Computed values

When Si-site B neighboring C on the Si site in 3C-SiC (in its lowest form at each charge) is calculated with HSE (remark: the pair may not be bound; not checked against measurements), the relaxation volume in charge state -1 with the Fermi level at the valence band maximum is -16.1 Å3, the relaxation volume (charge state -1, electron reservoir at the CBM) is -15.7 Å3, the minimum dE_f/dε over defect orientations for biaxial tensile strain in the (001) plane, q = -1, E_F at the VBM is 306 meV/%, the (dE_f/dε_∥)_max over orientations, (001) biaxial strain, tension positive, q = -1, E_F = E_VBM is 314 meV/%, the dE_f/dε for uniaxial stress ∥ [110] (ε > 0 in tension, q = -1, E_F = E_VBM, min. over orientations) is 162 meV/% and the max ∂E_form/∂ε for [110] uniaxial stress, tension positive, maximum taken over orientations, charge state q = -1, ε_F = VBM is 166 meV/%.

When interstitial Ge in monoclinic ZrO2 (space group P21/c) (in the lowest form on its migration path) is calculated with r²SCAN (remark: a rival form or path lies close; not checked against measurements), the relaxation volume ΔV_rel of the 0 charge state is 14.5 Å3.

We ran HSE on O-site C neighboring Zr-site La in ZrHfO4 (space group Pc) (an ordered alloy, in its lowest form at each charge) (remark: not checked against measurements) and found that its relaxation volume in charge state -1 with the Fermi level at the valence band maximum is 16.3 Å3, its relaxation volume (charge state -1, electron reservoir at the CBM) is 14.6 Å3, its rate of change of the formation energy with equibiaxial tensile strain in (001), charge -1, Fermi level at the top of the valence band is -200 meV/% and its formation energy change per unit tensile strain under [100] uniaxial stress, q = -1, E_F at the valence band maximum is -89 meV/%.

When Hf-site W neighboring Hf-site Y in monoclinic HfO2 (space group P2_1/c) (in its lowest form at each charge) is calculated with DD-r²SCAN (remark: not checked against measurements), the relaxation volume in charge state -1 with the Fermi level at the valence band maximum is 5.7 Å3 and the relaxation volume (charge state -1, electron reservoir at the CBM) is 4.4 Å3.